Computed values

At the DFT-r2SCAN level, tetragonal Ca2Rh4ZnAs3 [P-4m2] shows an energy width ΔE of the hyperbolic window of 0.00 eV and an average interband ε₂ between 800 and 2500 nm of 33.
According to DFT-r2SCAN, tetragonal CaIrPtGa2 [P4/nmm] has an energy width ΔE of the hyperbolic window of 0.00 eV and an average interband ε₂ between 800 and 2500 nm of 35.
According to DFT-r2SCAN, monoclinic Mg2In6Sn [C2/m] has an energy width ΔE of the hyperbolic window of 0.00 eV and an average interband ε₂ between 800 and 2500 nm of 91.
According to DFT-r2SCAN, monoclinic SrPd2Sn2 [P21/m] has an energy width ΔE of the hyperbolic window of 0.00 eV and an average interband ε₂ between 800 and 2500 nm of 38.
At the r2SCAN+rVV10 level, tetragonal InSn2Se4 [I-42d] shows an energy width ΔE of the hyperbolic window of 0.00 eV and an average interband ε₂ between 800 and 2500 nm of 2.8.
At the DFT-r2SCAN level, MnNi6Al [P4/mmm] shows an energy width ΔE of the hyperbolic window of 0.00 eV and an average interband ε₂ between 800 and 2500 nm of 34.
At the DFT-r2SCAN level, orthorhombic Sr3In3Ga8 [Immm] shows an energy width ΔE of the hyperbolic window of 0.00 eV and an average interband ε₂ between 800 and 2500 nm of 48.
According to DFT-r2SCAN, tetragonal CaYAg2 [P4/mmm] has an energy width ΔE of the hyperbolic window of 0.00 eV and an average interband ε₂ between 800 and 2500 nm of 24.
At the DFT-r2SCAN level, monoclinic La3Ni2Ga4 [C2/m] shows an energy width ΔE of the hyperbolic window of 0.00 eV and an average interband ε₂ between 800 and 2500 nm of 40.
According to DFT-r2SCAN, CaZr3Rh4 [R-3m] has an energy width ΔE of the hyperbolic window of 0.00 eV and an average interband ε₂ between 800 and 2500 nm of 30.
According to r2SCAN+rVV10, rhombohedral La8Sb3Te4Se [R-3m] has an energy width ΔE of the hyperbolic window of 0.00 eV and an average interband ε₂ between 800 and 2500 nm of 2.8.
According to DFT-r2SCAN, Ca3GaAl3 [C2/m] has an energy width ΔE of the hyperbolic window of 0.00 eV and an average interband ε₂ between 800 and 2500 nm of 29.
At the DFT-r2SCAN level, hexagonal Mg2Ni3Ge [P63/mmc] shows an energy width ΔE of the hyperbolic window of 0.00 eV and an average interband ε₂ between 800 and 2500 nm of 54.
According to r2SCAN+rVV10, monoclinic Cu2MgTe3 [P21/m] has an energy width ΔE of the hyperbolic window of 2.14 eV and an average interband ε₂ between 800 and 2500 nm of 4.6.
At the DFT-r2SCAN level, 3R-Gd2Co7 shows an energy width ΔE of the hyperbolic window of 0.00 eV and an average interband ε₂ between 800 and 2500 nm of 46.
According to DFT-r2SCAN, Sc5Ir4Cu [P4/mmm] has an energy width ΔE of the hyperbolic window of 0.00 eV and an average interband ε₂ between 800 and 2500 nm of 49.